{"formula": "Zr2Se2S", "sg": "Fddd", "case": "(111) surface", "xc": "r²SCAN", "work function [eV]": 4.53}
{"formula": "(102)-oriented monoclinic FeMnSi2 surface", "sg": "P2_1", "xc": "r²SCAN", "work function [eV]": 4.46}
{"formula": "(210)-oriented tetragonal SnTe3 surface", "sg": "P4/mmm", "xc": "r2SCAN+rVV10", "work function [eV]": 4.49}
{"formula": "(010)-oriented orthorhombic Sn2Ti5H8 surface", "sg": "Cmmm", "xc": "r²SCAN", "work function [eV]": 4.82}
{"formula": "Pt2B", "sg": "Pnnm", "case": "(120) surface", "xc": "r²SCAN", "work function [eV]": 5.42}
{"formula": "CsSbTe", "sg": "P21/m", "case": "(111) surface", "xc": "PBEsol", "work function [eV]": 3.55}
{"formula": "(010)-oriented orthorhombic Pd2Ta surface", "sg": "Immm", "xc": "r2SCAN+rVV10", "work function [eV]": 4.86}
{"formula": "(111)-oriented tetragonal IrRhSc2 surface", "sg": "P4/mmm", "xc": "PBEsol", "work function [eV]": 4.11}
{"formula": "(10-11)-oriented hexagonal BeZr2B3 surface", "sg": "P6/mmm", "xc": "r²SCAN", "work function [eV]": 3.72}
{"formula": "(110)-oriented cubic NbTiPbBaO6 surface", "sg": "F-43m", "xc": "r²SCAN", "work function [eV]": 2.93}
{"formula": "(101)-oriented monoclinic Ti4Sc10N15 surface", "sg": "C2/m", "xc": "r²SCAN", "work function [eV]": 2.90}
{"formula": "(010)-oriented orthorhombic RhMg2Ca surface", "sg": "Pnma", "xc": "r²SCAN", "work function [eV]": 3.26}
{"formula": "SbTe", "sg": "Fm-3m", "case": "(211) surface", "xc": "r2SCAN+rVV10", "work function [eV]": 4.42}
{"formula": "(311)-oriented cubic Tc2WV surface", "sg": "Fm-3m", "xc": "r²SCAN", "work function [eV]": 3.99}
{"formula": "(10-17)-oriented rhombohedral Zr2Sc2YN5 surface", "sg": "R-3m", "xc": "r²SCAN", "work function [eV]": 2.34}
{"formula": "(105)-oriented orthorhombic Au3Cs2 surface", "sg": "Immm", "xc": "r2SCAN+rVV10", "work function [eV]": 2.64}
{"formula": "(0001)-oriented rhombohedral Re2Cr3C4 surface", "sg": "R3m", "case": "no spin", "xc": "r²SCAN", "work function [eV]": 4.48}
{"formula": "(110)-oriented tetragonal PtThSi3 surface", "sg": "I4mm", "xc": "r²SCAN", "work function [eV]": 4.30}
{"formula": "LiThSb2", "sg": "I4/mmm", "case": "(105) surface", "xc": "r2SCAN+rVV10", "work function [eV]": 3.63}
{"formula": "(0001)-oriented hexagonal Pb3Tm5Ge surface", "sg": "P6_3/mcm", "xc": "PBEsol", "work function [eV]": 3.25}
{"formula": "Zr2O", "sg": "Pnnm", "case": "(120) surface", "xc": "r²SCAN", "work function [eV]": 3.58}
{"formula": "(0001)-oriented rhombohedral In2Nb2CS2 surface", "sg": "R-3m", "xc": "r2SCAN+rVV10", "work function [eV]": 3.56}
{"formula": "TiWC2", "sg": "R-3m", "case": "(10-17) surface", "xc": "PBEsol", "work function [eV]": 4.25}
{"formula": "Ca3AlO", "sg": "Pm-3m", "case": "(211) surface", "xc": "PBEsol", "work function [eV]": 2.83}